Simulation summary

When an ordered monolayer of the phosphonic acid C6H7O3P (R-PO(OH)2 → RPO3H* + ½ H2, R = phenyl) on bare CoSi2(111), ending in a Si-Co-Si trilayer is calculated with BEEF-vdW on rev-vdW-DF2 geometries (remark: this kind of calculation missed its lab check; at one density or more, a proton has passed between the heads, so the equation gives their average form; at one density or more, includes a rearrangement of the surface), the optimal packing density in terms of energy per molecule, comparing 3.28 and 4.1 is 4.10 molecules/nm².

We ran rev-vdW-DF2 on an ordered monolayer of the thiol C12H10S (R-SH → RS* + ½ H2, R = biphenyl-4-yl) on uncoated RuAl(110) substrate (remark: this kind of calculation missed its lab check; r2SCAN+rVV10's magnetism here may be an artefact; at one density or more, a ring has leant over, and binds through its carbons) and found that its optimal packing density in terms of energy per molecule, comparing 3.19 and 3.99 is 3.19 molecules/nm².

We ran optB88-vdW on rev-vdW-DF2 geometries on an ordered monolayer of the carboxylic acid C11H5F17O2 (R-COOH → RCOO* + ½ H2, R = 1H,1H,2H,2H-perfluorodecyl) on bare Ir(111) substrate (remark: this kind of calculation missed its lab check) and found that its most favourable monolayer density in terms of energy per molecule (of 2.24, 2.62 and 3.14) is 3.14 molecules/nm².

We ran BEEF-vdW on rev-vdW-DF2 geometries on an ordered monolayer of the thiol C8H18S (R-SH → RS* + ½ H2, R = octyl) on bare NiAl(110) (remark: this kind of calculation missed its lab check) and found that its optimal packing density in terms of energy per molecule, comparing 3.46 and 4.33 is 3.46 molecules/nm².

When an ordered monolayer of the carboxylic acid C7HF5O2 (R-COOH → RCOO* + ½ H2, R = pentafluorophenyl) on uncoated TiN(100) substrate is calculated with rev-vdW-DF2 (remark: this kind of calculation missed its lab check), the most favourable monolayer density in terms of energy per molecule (of 2.8, 3.2 and 3.74) is 3.74 molecules/nm².

When an ordered monolayer of the thiol C6HF5S (R-SH → RS* + ½ H2, R = pentafluorophenyl) on bare Ru(0001) substrate is calculated with BEEF-vdW on rev-vdW-DF2 geometries (remark: this kind of calculation missed its lab check; at one density or more, a ring has leant over, and binds through its carbons), the most favourable monolayer density in terms of energy per molecule (of 2.65, 3.17 and 3.97) is 3.97 molecules/nm².

We ran BEEF-vdW on rev-vdW-DF2 geometries on an ordered monolayer of the amine C12H27N (R-NH2 → RNH2*, R = dodecyl) on bare Rh(111) substrate (remark: this kind of calculation missed its lab check) and found that its most favourable monolayer density in terms of energy per molecule (of 4.02, 4.6 and 5.36) is 4.02 molecules/nm².

When an ordered monolayer of the amine C6H7N (R-NH2 → RNH2*, R = phenyl) on bare Re(0001) substrate is calculated with rev-vdW-DF2 (remark: this kind of calculation missed its lab check; at one density or more, not every molecule is bonded to the surface; at one density or more, a ring has leant over, and binds through its carbons), the most favourable monolayer density in terms of energy per molecule (of 3.81, 4.36 and 5.08) is 3.81 molecules/nm².